Crystal; Space group; Case; experimental value; Method; Remark; Result
zinc-blende AlP; -; +0.75% biaxial strain in the (001) plane; unstrained AlP (F-43m): zone-centre TO phonon = 13.2 THz, or 440.3 cm⁻¹; GFN1-xTB (tight binding); without LO-TO splitting; top zone-centre optical mode 364 1/cm
tetragonal CsN2; I4/mmm; -; -; r²SCAN; -; lowest optical-branch frequency at the BZ center (negative for an imaginary mode) 156.0 1/cm
tetragonal KScHf2O6; P4/mmm; -; -; SCAN; doubtful: it includes the strain energy of another functional's geometry; E_f -3.3 eV atom⁻¹
monoclinic ordered Si0.75Ge0.25O2; C2; -; -; SCAN; -; average electron effective mass 0.58 mₑ
orthorhombic MgSiO3; Imm2; -; -; r²SCAN; -; average electron effective mass 0.39 mₑ
Sc2InAlO6; R3; +1% biaxial strain in the (0001) plane; -; MACE-MPA-0 (machine-learned potential); -; "elastic strain energy 2.484 meV/atom; average in-plane stress (σxx + σyy)/2 (tensile > 0) 3.509 GPa"
CaCu5-type SrCu5; P6/mmm; -3% biaxial strain in the (0001) plane; -; PET-OMAD-S (machine-learned potential); -; "elastic strain energy 12.74 meV/atom; average in-plane stress (σxx + σyy)/2 (tensile > 0) -4.583 GPa"
rhombohedral HfC; R3m; -; -; PBE; -; volume 16 Å³/atom
orthorhombic ordered In0.5Al0.5N; Pmn21; at 6 GPa; -; PBE; -; volume 13 Å³/atom
tetragonal BaPbNb2O6; P4mm; -; -; MACE-MPA-0 (machine-learned potential); -; volume 14 Å³/atom
orthorhombic ScPb2NbO6; Pmm2; -1.6% uniaxial strain along [010]; -; MACE-MPA-0 (machine-learned potential); -; "elastic strain energy 1.663 meV/atom; uniaxial tensile stress (negative in compression) -2.228 GPa"
orthorhombic In2AlP2Sb; Imm2; -; -; r²SCAN; -; volume 27 Å³/atom
VSn3S8; P2/m; -; -; r²SCAN; -; "mean density of states in a window of roughly ±0.4 eV centred on EF 0.267 states/eV per atom; degree of spin polarisation around EF 66.34 %; maximum local spin moment 1.165 Bohr magnetons"
β-SiC; -; -; electron mass = 0.31 m_e (zincblende); PBE+D3; -; average electron effective mass 0.29 mₑ
trigonal LaLuO3; P3m1; +2.4% biaxial strain in the (0001) plane; unstrained LaLuO3 (perovskite, Pnma): optical gap = 5.6 eV; TPSS; -; computed Eg 4.2 eV
SnSi3CGe3; Pmm2; -; -; GFN1-xTB (tight binding); -; "mean density of states in a window of roughly ±0.2 eV centred on EF 0.115 states/eV per atom; G_Hill 38.57 GPa; polycrystalline Young's modulus (Hill) 100.7 GPa; ν_VRH 0.305; Vickers hardness (empirical model) 5.825 GPa; longitudinal wave speed cL in a polycrystal 5.541 km/s"
trigonal Rb2PdC2; P-3m1; +1.5% biaxial strain in the (0001) plane, other dimensions held; -; PBE; -; "lowest optical-branch frequency at the BZ center (negative for an imaginary mode) 35.92 1/cm; average ε∞ 5.048; zero-frequency electronic refractive index (directional average) 2.247"
ScBCO; -; two-dimensional (2D) nanosheet, on the lattice of GaBCO; -; HSE06; -; computed Eg (direct) 0.782 eV
rhombohedral MnFe2Ge; R-3m; +3% biaxial strain in the (0001) plane; -; r²SCAN; -; "mean density of states in a window of roughly ±0.4 eV centred on EF 0.901 states/eV per atom; degree of spin polarisation around EF -37.86 %; maximum local spin moment 3.333 Bohr magnetons"
monoclinic Bi2SbFe3O9; C2/m; -; -; PBE+U; -; net spin moment 0.0 μB per atom
PbCaTi2O6; P4/mmm; at 1.5 GPa; -; PBEsol; -; computed Eg (direct) 2.108 eV
In5GaP5Sb; P3m1; on the lattice of In5GaAs5Sb; -; PBEsol; -; "second-order elastic constant C44 24.27 GPa; ν_VRH 0.213; longitudinal wave speed cL in a polycrystal 4.154 km/s; transverse elastic wave velocity in the polycrystal 2.507 km/s; Debye temperature from elastic constants 270.8 K"
tetragonal Pb3Hf2SnO9; P4/mmm; at 3 GPa; -; LDA; -; computed Eg (direct) 2.432 eV
tetragonal GeAs2S2Te2; I-4m2; -; -; PBEsol; -; E_f 0.1 eV atom⁻¹